First-principles data

r²SCAN+rVV10 predicts that the etch step H2O2(g) → H2O (near the surface, with no covalent bond to it) + O (on its neighbour Si and the site's own Si), with the surface's Si-Si (the named bond) parted (the first reaction of H2O2 near the Si-Si back bond of (*Si)3SiH) on mono-H-terminated Si(111), one H per top-layer Si (1.15 nm² supercell) (remark: not checked against measurements) has an E_ads of the reactant prior to reaction (more negative = stronger binding) of -0.20 eV and a ΔE from the separated reactants to the product of -4.57 eV. RPBE//r²SCAN+rVV10 predicts that the reaction O-Hf(NEtMe)3* + H2O → O-Hf(NEtMe)2(OH)* + HNEtMe (co-reactant's ligand exchange; following O-H* + Hf(NEtMe)4 → O-Hf(NEtMe)3* + HNEtMe; the grafted Hf is bonded to one O and one OH of the surface) on low-cristobalite SiO2(101) with 4.9 single silanol groups per square nanometre (1.63 nm² supercell) (remark: not checked against measurements) has an adsorption energy before reaction, E(adsorbed) − E(separated) of -0.37 eV and an overall reaction energy, from separated reactants to separated products of -1.20 eV.